DFT results

- vacuum-separated Hf0.5Zr0.5O2 (110) slab containing 8 cation layers and constructed from the monoclinic structure (space group P21/c), 1 additional O incorporated as peroxide at each surface, cell area 38 Å², Hf and Zr on alternating atomic planes: r²SCAN+rVV10 (remark: not checked against measurements) mean cation–O bond length for 3-coordinate O on the lower-vacuum-level side 2.12 Å, mean Bader charge on O atoms coordinated by 3 cations on the lower-vacuum-level face -1.30 e, mean bond length of peroxide O bound to 2 cations (at the face with the lower vacuum level) 2.21 Å, mean Bader charge of peroxide O bound to 2 cations (at the face with the lower vacuum level) -0.69 e
- F occupying the oxygen site in amorphous 4:1:1 In-Ga-Zn oxide: r²SCAN (remark: a learned potential made the glass; not checked against measurements; a lower hop is often missed; one hop doesn't show how mobile it is) σ(E_m,min) over sites, F single hop, q = +1 0.57 eV